Al5 As3 P2 (space group I4̄m2), (100) surface, 4.0 Å thick film
functional: r²SCAN+D4
conduction band minimum below the vacuum level: 3.53 eV